Calculated properties

Within PBEsol, the neutral Al vacancy (V(Al)) (site 2 of 2) in CaMg2Al2N4 (No. 8) (pure-element reservoirs, 27-atom supercell) is found to have an energy of formation of 8.5 eV. Fe2Co2Ge(0001) surface (No. 166) (12.4 Å thick film) was studied in HSE06 (remark: doubtful: it includes the strain energy of another functional's geometry), where its γ_surf equals 2.4 J m⁻². A film with its surfaces parallel to the (100) planes of ScHfCu (slab thickness of about 8 Å) was studied in LDA, where its E_vac − E_F equals 3.7 eV. A (001) film of Pd3AuSn (about 9 Å thick (on the ordered crystal's own axes)) was studied in PBEsol, where its density of states N(E) averaged over approximately E_F ± 0.2 eV equals 0.486 states/eV per atom. A nanosheet of MnRhCl6 (No. 5) (number of layers: 2) was studied in rev-vdW-DF2, where its cleavage energy equals 0.2 J m⁻². The neutral Ti vacancy (V(Ti)) in Ti2ZnAl (No. 123) (32 atoms per supercell) was studied in r2SCAN+D3(BJ)-ATM, where its density of states N(E) averaged over approximately E_F ± 0.4 eV equals 0.855 states/eV per atom. Within r2SCAN, the (100) surface of BaRh2GaAs (I4mm) (4.2 Å film) is found to have a γ_surf of 1.2 J m⁻². Within HSE06, a neutral Zr-on-Ta antisite (Zr(Ta)) in ZrTa2 (No. 227) (24-atom simulation cell, Zr-rich chemical potentials) (remark: doubtful: it includes the strain energy of another functional's geometry) is found to have an energy of formation of 0.7 eV.